Calculated properties

- dissociative ionization of gaseous Ti(OH)4 to Ti(OH)3⁺ + OH + 2e⁻ by electron impact: PBE0-D3(BJ)//ωB97X-D3(BJ) (remark: not checked against measurements) thermodynamic threshold (T = 0 K) 11.73 eV
- reaction Al(CH3)(Cp)* → Al(CH3)* + (Cp)* on Al/Sc-terminated Al3Sc(111): r2SCAN+rVV10//rev-vdW-DF2 (remark: this method puts whole depositions too far uphill) reaction energy for separately adsorbed reactants and products -0.98 eV
- alpha-cristobalite SiO2 (101) surface carrying 4.9 × 10¹⁴ single silanols/cm², band of the symmetric Si-N stretch of N bonded to two C and Si (one mode per cell) at the reacting site after the step O-H* + SiMe2(NMe2)2 → O-SiMe(NMe2)2* + CH4, cell area 1.6 nm²: GGA-PBEsol (remark: such values missed their lab check in r2SCAN+rVV10; the product may have lower forms; less sure, as it couples to atoms that were held) harmonic vibrational wavenumber ν̃ 555 cm⁻¹
- EI fragmentation of gaseous W(NH2) to W⁺ (W(NH2) + e⁻ → W⁺ + NH2 + 2e⁻): B2GP-PLYP-D3(BJ)//ωB97X-D3(BJ) (remark: not checked against measurements; a ground state's spin is unsure) thermodynamic threshold (T = 0 K) 11.49 eV
- organosilicate glass (SiCOH) with CH2 as a quarter of its bridges (modelled as Si32C16O48H32), reaction Si-C + HCl → Si-Cl + H-C of one molecule with one Si-C bond, at one 1.85 Å bond picked as typical, with the attacked Si bonded to 2 O and 2 C, and the leaving C to 2 H and 2 Si at angles of 110°, 110° and 111° to the bond: PBE0-D3(BJ) on r2SCAN+rVV10 geometries (remark: the glass is a bond-switching model) calculated HOMO–LUMO gap at Γ of the initial molecule-free cell 7.17 eV, calculated E_g (supercell, Γ, pre-reaction complex) 7.27 eV, calculated E_LUMO − E_HOMO at Γ for the TS cell 6.42 eV, calculated band gap E_g of the simulation cell (Γ point, product) 7.21 eV
- reaction GeS2(g) → GeS(g) + S(g): B2GP-PLYP-D3(BJ)//ωB97X-D3(BJ) (remark: not checked against measurements) energy required to break the bond at T = 0 K 2.68 eV
- aqueous [Zn(C6H4O2)(OH)(H2O)]⁻, distorted tetrahedral, singlet, ligand bound by 2 phenolic O; ligand, in any protonation state: catecholate: ωB97M-V/SMD//B3LYP-D4 with no outer waters IAO charge on Zn 1.53 e, intrinsic atomic orbital charge on the catecholate ligand -1.76 e, net charge on the water ligand from IAO population analysis 0.05 e, sum of IAO atomic charges over the OH ligand -0.83 e, partial charge on the most positive H atom from intrinsic atomic orbital analysis 0.434 e
- dissociation of adsorbed SiCl2 into adsorbed SiCl and Cl on Si-precovered Ru(0001) (15.7 Si atoms per nm²), surface cell area 1.02 nm²: rev-vdW-DF2 (remark: not checked against measurements; the layer is metastable) reaction energy for separately adsorbed reactants and products -0.19 eV
- fragmentation of surface-bound Al(CH3CH(CH2)CH3)F into AlF and CH3CH(CH2)CH3 adsorbates on the aluminum-terminated (110) facet of Al3Ta: harmonic transition-state theory on r2SCAN+rVV10//rev-vdW-DF2 (remark: the same calculation in rev-vdW-DF2 missed its lab check on barriers; the saddle has no imaginary mode on a rigid slab) 200 °C forward rate constant, log10(k/s⁻¹) 2.9, 300 °C forward rate constant, log10(k/s⁻¹) 4.7, 400 °C forward rate constant, log10(k/s⁻¹) 6.0, log₁₀(k_−1/s⁻¹), reverse step, per site with θ = 1 for each reacting adsorbate, T = 300 °C 12.5
- F-terminated amorphous Al2O3 (7.2 F nm⁻²), HfCl4 adsorbed, 1.11 nm² supercell: optB88-vdW//r2SCAN+rVV10 (remark: not checked against measurements; includes a rearrangement of the surface; one patch of a glass that a learned potential made; the slab has a lower form) adsorption energy for molecular (undissociated) adsorption, negative if favorable -1.41 eV
- amorphous In-Zn-O with In:Zn = 1:3, In atom (bonded to 5 O; 3.69 Å from the defect) at an O vacancy holding two H (charge 0; as two H on metals; the missing O was bonded to 1 In and 3 Zn; nearest metals Zn at 2.1 Å, Zn at 2.1 Å, Zn at 2.3 Å, In at 2.3 Å and Zn at 3.2 Å): LAK on r2SCAN geometries (remark: such values missed their lab check, which had only other elements; a learned potential made the glass) ¹¹⁵In nuclear quadrupole coupling constant (C_Q) 217 MHz
- La-Nb co-doped m-HfO2 (P21/c), 6.25 cat% La and 6.25 cat% Nb, film constrained in plane to the (001) net of the polar phase, biaxially strained by 0%, own lowest-energy orientation, alloy modeled by one Hf28La2Nb2O64 SQS: DFT-LDA (remark: not checked against measurements) ⟨ε^S⟩, static relative permittivity 19.1, ε_⊥ at constant strain (long axis ∥ film normal, twofold axis in the film plane) 15.7, mean optical dielectric constant 5.15, lowest principal static dielectric constant at constant strain 15.4, middle eigenvalue of the static dielectric tensor at fixed strain 20.4, greatest principal value of the static relative permittivity tensor at zero strain change 21.5
- gaseous CHCl, name: chloromethylene: ωB97M-V//ωB97X-D3(BJ) C 2p AO contribution to the excess-electron MO (optimized anion) 86 %, Cl 3p AO contribution to the excess-electron MO (optimized anion) 12 %, r_rms (added-electron orbital, anion at its optimized geometry) 1.5 Å
- cubic Cu [Fm-3m], freestanding 1.07 nm thick membrane with (100) surface orientation, made, 6 layers of atoms, upper face decorated with ordered hydrogen adatoms (7.8 nm⁻²), J ∥ [001], T = 300 K: RPBE on rescaled r2SCAN geometries (remark: not checked against measurements) Sharvin conductance per unit width with E_F shifted by -0.2 eV 8.37 G₀/nm, Sharvin conductance per unit width with E_F shifted by -0.1 eV 8.85 G₀/nm, Sharvin conductance per unit width with E_F shifted by +0.1 eV 10.1 G₀/nm, Sharvin conductance per unit width with E_F shifted by +0.2 eV 10.8 G₀/nm
- the gas-phase dissociation Al(nBu)Cl2 → AlCl2 + nBu: CCSD(T)//ωB97X-D3(BJ) (remark: not checked against measurements) energy required to break the bond at T = 0 K 3.44 eV
- oxygen vacancy (V_O) close to the interface between amorphous HfO2 and amorphous SiO2, 1.2 Å into the amorphous HfO2 from interface 1, total charge +2, reaction: H in the O vacancy + H on a nearby anion → the vacancy + H2: r2SCAN + transition-state theory with a kT/h prefactor (remark: one path at one site in one model; an end point may not be fully relaxed; may include a change elsewhere in the stack; the path dips below its start; the reactants have a lower arrangement; not checked against measurements) lg(k_f/s⁻¹), ZPE-corrected, at 125 °C 6.8, lg(k_f/s⁻¹), ZPE-corrected, at 400 °C 9.5
- the reaction cyclo[CH2CH2CH2CH2CH2CH2CH2CH]* → cyclo[CH2CH2CH2CH2CH2CH2CHCH]* + H* on Al-terminated θ-CuAl2(001): RPBE//rev-vdW-DF2 activation energy (E_a) relative to the adsorbed reactant state 1.19 eV
- gas-phase dissociation Mn(MeCp)(CO) → Mn(MeCp) + CO: ωB97M-V//ωB97X-D3(BJ) (remark: not checked against measurements) energy required to break the bond at T = 0 K 0.67 eV
- hydroxylated ZrO2(-111) in the monoclinic phase, with 4.5 bridging OH/nm², reaction hexyne → C6H10* (in which its C bonds to the surface's O; hexyne = 3-hexyne), lateral cell area 1.33 nm², under 10 Pa of gas: transition-state theory on HSE06-D3(BJ)//r2SCAN+rVV10 (remark: r2SCAN+rVV10 missed its lab check on sticking probabilities; with estimated vibrations) log10 of the rate constant from the adsorbed state in s⁻¹ at 250 °C -1.2
- ferroelectric orthorhombic HfO2, nitrogen on the oxygen site, charge state 0, total spin 1/2, O site with CN = 3 (avg. O–Hf 2.10 Å), point group ≈ C1: r2SCAN on HSE06 geometries (remark: the electron may be partly the host's own) sum of Hf atomic spin populations -0.02 electrons, sum of N atomic spin populations 0.82 electrons, sum of O atomic spin populations 0.19 electrons
- ZnTe [F-43m], Ta on Zn's site, in the growth that favours it most, with chemical potentials relative to the elements of -0.09 eV for Ta and -0.43 eV for Zn: r2SCAN+rVV10 with HSE06 band edges (remark: not checked against measurements) defect formation energy at mid-gap 2.63 eV
- gaseous Al(tBu)2, name: bis(tert-butyl)aluminium: ωB97M-V without VV10//ωB97X-D3(BJ) μ_tot 0.30 D
- non-crystalline InGaZnO4 formed by cooling at 270 kelvin per picosecond, O atom (bonded to 3 In and 1 Zn; 3.12 Å from the defect) at interstitial H (charge -1; as a hydroxyl; nearest metals Zn at 2.6 Å, In at 2.7 Å, In at 2.7 Å, In at 2.7 Å and In at 2.9 Å): r²SCAN (remark: not checked against measurements; a learned potential made the glass; it may ionize in a larger cell; metals trap two of the electrons, and in HSE06 such forms are almost never as stable as charge +1; without the cell's charged background, about 0.2 eV higher per unit of positive charge; with the core hole its sign may differ) initial-state ΔBE(O 1s) vs. the O mean in the defect-free film -0.06 eV, initial-state chemical shift of the O 1s XPS binding energy from the same atom's defect-free value -0.23 eV
- a free-standing (100) film of 7 cation layers cut from rock salt (Fm-3m) MgO, 3×3 cell, bare: LDA on r2SCAN+rVV10 geometries (remark: not checked against measurements) surface energy per unit area (mean of both faces) 1.20 J/m^2, energy relative to the bulk rock salt (Fm-3m) phase 187.2 meV per cation, magnitude of the vacuum-level offset between the two faces 0.00 eV
- structurally amorphous Ir20Si80, melt-quenched, static structure: LDA + Kubo-Greenwood on PBEsol geometries (remark: the same calculation in r2SCAN missed its lab check on glasses; the true value may be far higher, owing to localization; such Si-rich glasses come out far too low; not fully relaxed; a learned potential made the glass) ρ_res 320 μΩ cm
- reaction 4 Zn(C2H5)2(g) + MoCl4(g) → Mo(s) + 4 Zn(C2H5)Cl(g) + 4 C2H4(g) + 2 H2(g): RPBE//rev-vdW-DF2 (remark: this method missed its lab check, putting depositions too far uphill) reaction energy without zero-point or thermal corrections -0.12 eV, reaction free energy ΔG(T = 200 °C, p_i = 1 bar for each gas) -3.81 eV, reaction free energy ΔG(T = 300 °C, p_i = 1 bar for each gas) -4.46 eV, reaction free energy ΔG(T = 400 °C, p_i = 1 bar for each gas) -5.11 eV
- MoPt [Pmma]: GGA-PBEsol (remark: not checked against measurements) ballistic conductance per unit area across the (001) plane 0.522 ×10¹⁵ S/m², ballistic conductance per unit area across the (100) plane 0.824 ×10¹⁵ S/m², ballistic conductance per unit area across the (010) plane 0.866 ×10¹⁵ S/m², ballistic conductance per unit area across the (110) plane 0.933 ×10¹⁵ S/m², ballistic conductance per unit area across the (101) plane 0.745 ×10¹⁵ S/m², ballistic conductance per unit area across the (011) plane 0.842 ×10¹⁵ S/m²
- gaseous Pd(O2CH), name: (formato)palladium: ωB97M-V//ωB97X-D3(BJ) spin multiplicity of the ground state 2
- polar orthorhombic (Pca21) HfO2 with Ce on 18.8% of the cation sites, stress-free, one quasi-random Hf26Ce6O64 cell, lowest unconstrained path found for polarization reversal in 32 formula units: HSE06 on r2SCAN+rVV10 geometries (remark: the saddle is unconfirmed) calculated band gap (at the transition state) 3.71 eV
- Cl_i in a-In-Ga-Zn-O (In:Ga:Zn = 1:4:1), where at net charge -1 it sits as a chloride ion forming a 2.46 Å Cl–Zn bond plus 2.79 Å and 2.89 Å Cl–In bonds, electron chemical potential at the CBM, referred to (1/2)Cl2: DD-PBE0 (remark: a learned potential made the glass; not checked against measurements; one site in one model; includes a lasting rearrangement of the glass) E^f (q = -1) -1.07 eV
- O-enriched TiN(001)/monoclinic HfO2(010)/TiN(001) heterostructure (O excess of 3.7 nm⁻²), N atom (bonded to 1 N at 1.32 Å and 3 Ti at 1.93 to 2.00 Å; 2.5 Å from the defect's centre; 0.3 Å into the electrode from the electrode's outer plane) at interstitial O (2.3 Å into the electrode from the electrode's outer plane) in a stack: PBEsol ΔSCF on r2SCAN geometries (remark: atoms' shifts narrowly missed their lab check; one small model of the interface; includes a wider rearrangement of the stack; atoms move off their sites) N 1s binding energy relative to the Fermi level, calibrated to one measured line 397.86 eV, N 1s binding energy shift with respect to the average peak position within the electrode without the defect 0.49 eV, N 1s initial-state shift with respect to the average binding energy in the electrode interior of the defect-free stack 0.17 eV, screening contribution to the N 1s binding-energy shift, referenced to the average inside the electrode of the defect-free stack 0.32 eV
- gas-phase dissociative electron attachment e⁻ + La(iPr-fmd) → La⁻ + iPr-fmd, iPr-fmd: N,N'-diisopropylformamidinato: ωB97M-V//ωB97X-D3(BJ) (remark: not checked against measurements; a ground state's spin is unsure; an atom's spin-orbit lowering may be too small) thermodynamic threshold (T = 0 K) 4.29 eV